Computed values

Task: estimate the PBEsol result for AgCoV (space group Imm2) (-1.5% biaxial strain in the (001) plane) (remark: doubtful).
Answer: density of states within about 0.2 eV of the Fermi energy 1.139 states/eV per atom and average v_F 1.720 10⁵ m/s

Q: What does PBE+U give for F6InLiMn (space group P321)?
A: The largest single-site spin moment (m_max) is 4.690 μB.

Q: What does PBE give for AlFe3GeMo3 (space group Pm) (+1.6% biaxial strain in the (010) plane)?
A: The magnetic moment is 0.79 μB/atom.

Task: estimate the LDA result for AlCMn2Sc (space group P4/mmm) (spins alternating (100) planes).
Answer: magnetic moment 0.00 μB/atom

Task: estimate the PBE result for ScY (space group P-6m2).
Answer: lowest q = 0 optical phonon frequency ν_opt (minus sign if imaginary) 111.6 cm-1

Task: estimate the LDA result for Cr2NbSi6 (space group C222).
Answer: density of states within about 0.2 eV of the Fermi energy 0.445 states/eV per atom

Q: What does PBE give for N3NbTi2 (space group P-3m1) (-0.5% biaxial strain in the (0001) plane)?
A: The density of states within about 0.2 eV of the Fermi energy is 0.456 states/eV per atom and the avg. in-plane stress (+ = tension) is -2.411 GPa.

Q: What does PBE give for Ba2ZrSnO6 (space group P4/mmm) (+2.4% biaxial strain in the (001) plane)?
A: The avg. in-plane stress (+ = tension) is 6.357 GPa.

Q: What does PBE give for Mg2Cd2Se3Te (space group Cm)?
A: The lowest q = 0 optical phonon frequency ν_opt (minus sign if imaginary) is 35.39 cm-1.

Q: What does r2SCAN give for Mo2W (space group P-3m1) (+3.6% biaxial strain in the (0001) plane, other dimensions held) (remark: without LO-TO splitting)?
A: The highest-frequency Γ mode without LO–TO splitting is 203 cm-1.

Q: What does PBE give for ordered Sn0.1Ge0.1Si0.8 (space group R3m)?
A: The formation energy per atom is 0.08 eV atom⁻¹.

Task: estimate the GW (G0W0 from PBE) result for ordered Ge0.25Si0.75 (space group R3m) (+4.5% biaxial strain in the (0001) plane) (remark: doubtful: a single step from semilocal orbitals may not be sound here).
Answer: calculated band gap E_g 0.31 eV

Q: What does PBE give for a two-dimensional crystal of GeIn2S2Te2 (remark: doubtful)?
A: The work function φ is 5.39 eV.

Q: What does PBEsol give for MgScS2I (space group I-4m2) (+0.75% biaxial strain in the (001) plane)?
A: The elastic strain energy is 0.431 meV atom⁻¹ and the avg. in-plane stress (+ = tension) is 0.384 GPa.

Task: estimate the PBEsol result for TiNbCSi (space group R3m) (remark: doubtful: it includes the strain energy of another functional's geometry).
Answer: formation energy per atom -0.65 eV atom⁻¹

Q: What does PBE+D3(BJ) give for MoSTe (space group P3m1) (+2.4% biaxial strain in the (0001) plane)?
A: The strain along the (0001) plane normal is -1.034 %.

Q: What does PBEsol give for BNi6Si2 (space group P-62m) (remark: doubtful: it includes the strain energy of another functional's geometry)?
A: The formation energy per atom is -0.54 eV atom⁻¹.

Q: What does PBEsol give for manganese chromite (space group C2/m) (remark: doubtful)?
A: The electron effective mass m* is 1.42 m_e.

Task: estimate the r2SCAN+rVV10 result for O6Sb2Sn (space group R3).
Answer: direction-averaged hole mass m_h (harmonic mean) 2.477 m_e

Task: estimate the PET-MAD-S 1.6+D3(BJ) (machine-learned potential) result for InGaSb2 (space group Cc).
Answer: Voigt–Reuss–Hill shear modulus 24.42 GPa, E_VRH 62.30 GPa, highest Γ-point phonon frequency of the simulation cell 207.9 cm-1 and ΔE vs. P3m1 order -3.573 meV atom⁻¹

Task: estimate the PBEsol result for aluminum tantalate (space group Cmc21) (+4.5% shear strain between [001] and [010]) (remark: doubtful).
Answer: direction-averaged hole mass m_h (harmonic mean) 1.280 m_e

Task: estimate the r2SCAN result for GaAlNSb (space group Pmm2).
Answer: density of states within about 0.2 eV of the Fermi energy 0.275 states/eV per atom and average v_F 7.961 10⁵ m/s

Task: estimate the PBEsol+D3 result for MgSnO2 (space group P4mm) (at 6 GPa).
Answer: direction-averaged hole mass m_h (harmonic mean) 0.814 m_e

Q: What does PBE give for ordered Sn0.25Si0.75O2 (space group C2)?
A: The direction-averaged hole mass m_h (harmonic mean) is 3.433 m_e.

Q: What does r2SCAN give for V5B2Si (space group I4/mcm) (+2% uniaxial strain along [110])?
A: The mean strain normal to the load axis is -0.412 %.

Task: estimate the PBE result for FeNi4Ru3 (space group R-3m).
Answer: magnetic moment 0.55 μB/atom

Task: estimate the PBEsol result for Cd4S3Se (space group Pmm2) (+1.6% biaxial strain in the (001) plane, other dimensions held).
Answer: elastic strain energy 4.260 meV atom⁻¹ and avg. in-plane stress (+ = tension) 1.881 GPa

Task: estimate the PBEsol+D3 result for GaIn2P3 (space group Imm2) (+0.8% uniaxial strain along [010]).
Answer: electron effective mass m* 0.07 m_e

Q: What does PBE0 give for AlAsIn2Sb2 (space group P3m1) (at 6 GPa)?
A: The calculated E_g (direct) is 1.031 eV.

Task: estimate the PBEsol result for Cr2Si6W (space group C222) (+2% biaxial strain in the (001) plane, other dimensions held) (remark: doubtful: the gap is so narrow that the bands may be crossed or inverted).
Answer: calculated band gap E_g 0.13 eV

Task: estimate the PBEsol result for BaO6Pb2Sr (space group P4mm).
Answer: volume 15.5 Å³ per atom

Task: estimate the PBE result for GaP3Sb2 (space group P-6m2).
Answer: a-axis lattice constant 4.557 Å, c-axis lattice parameter 8.579 Å, volumetric mass density 4.372 g/cc and average nearest-neighbor distance 2.613 Å